Simulation summary

| Crystal | Space group | Case | Method | Distance from the Cl atom to its nearest neighbour, Al (charge +1) [Å] | Distance from the Cl atom to its nearest neighbour, Al (charge -1) [Å] |
|---|---|---|---|---|---|
| Ga7AlAs8 | F-43m, cubic | Cl interstitial, atomically ordered alloy | HSE06 hybrid DFT | 2.18 | 2.27 |